Simulation summary

Task: estimate the HSE06 result for the Se_{Si}-Zn_{Si} complex in Si (net magnetization 1 μB (q = +1), 0 μB (q = 0)).
Answer: generalised configuration coordinate offset ΔQ between the +1 and 0 charge states 1.26 amu^½ Å and maximum displacement of any atom between the q = +1 and q = 0 geometries 0.07 angstrom